Simulation summary

formula & symmetry & theory & result \\
\hline
AuIrS2 & R-3m & r²SCAN & number of electrons in occupied 5d states per Au atom 9.6; DOS-weighted average of E − E_VBM over occupied Au 5d states -3.19 eV; number of electrons in occupied 5d states per Ir atom 7.6; DOS-weighted average of E − E_VBM over occupied Ir 5d states -2.71 eV; number of electrons in occupied 3p states per S atom 4.4; DOS-weighted average of E − E_VBM over occupied S 3p states -4.46 eV \\
Sr8ZnGa2 & C2/m & r²SCAN & second-order elastic constant C11 24.5 GPa; second-order elastic constant C12 13.6 GPa; second-order elastic constant C13 9.8 GPa; second-order elastic constant C22 35.5 GPa; second-order elastic constant C23 14.6 GPa; second-order elastic constant C33 31.8 GPa \\
C10H10BaO8S2 & C2/c & r2SCAN+rVV10 & hole mass along the b-axis 2.1 m0; hole effective mass at 2° from the c axis 38 m0 \\
Ca2Rh5AlP2 & P4/mbm & r²SCAN & g(EF) 0.25 per eV per atom \\
SrAsH & P21/m & r2SCAN + spin-orbit coupling & band gap Eg including spin-orbit coupling (r2SCAN) 0.81 eV \\
Y2CoPdAl4 & Amm2 & r²SCAN & atomic volume 18.5 Å³ per atom \\
Sr3LuRhO6 & R-3c & r²SCAN & absolute value of the nuclear quadrupole coupling constant of lutetium 2796 MHz; highest pure quadrupole resonance frequency of lutetium 599 MHz; principal EFG component Vzz at the Rh site 2.77 ×10²¹ V/m²; EFG asymmetry (Rh) 0.00; principal EFG component Vzz at the O site 7.73 ×10²¹ V/m²; EFG asymmetry (O) 0.13 \\
SrY3Ir8 & R3m & r²SCAN & g(EF) 0.73 per eV per atom \\
Sr2CaPd3Bi4 & P-4m2 & r2SCAN+rVV10 & number of electrons in occupied 4d states per Pd atom 9.5; EF-referenced center of mass of the occupied Pd 4d partial DOS -2.73 eV; number of electrons in occupied 6s states per Bi atom 1.8; EF-referenced center of mass of the occupied Bi 6s partial DOS -10.94 eV; number of electrons in occupied 6p states per Bi atom 3.9; EF-referenced center of mass of the occupied Bi 6p partial DOS -2.54 eV \\
Mg4PtGa3 & Pmm2 & r²SCAN & real permittivity ε′ at 633 nm -8.6; imaginary dielectric function ε2(633 nm) 33 \\
Ca2(CN2)Cl2 & C2/m & HSE06 & calculated smallest direct gap 6.13 eV; calculated Eg (with SOC) 6.00 eV \\
Ag4Zn2F9 & C2/c & r²SCAN & mean Ag Bader volume 18.2 Å3; mean Zn Bader volume 8.9 Å3; mean F Bader volume 13.5 Å3 \\
Ba2V2O7 & C2/m & r²SCAN & density ρ 4.02 g/cm3 \\
CsRbMnCl4 & P21/m & r2SCAN+U+rVV10 & me*[010] 0.51 m0; me* (17° from [101]) 0.54 m0; me* (8° from [10−1]) 0.63 m0 \\
Ti2PdAu & P4/mmm & r²SCAN & L* value 76; CIELAB a* (+ red, − green) 3; yellowness (b*) 2; CIELAB chroma 3 \\
PbFe3O(PO4)3 & P21/m & r2SCAN+U & hole mass along the b-axis 1.6 m0; hole effective mass along a 2.4 m0; out-of-plane hole effective mass (⊥ ab) 29 m0 \\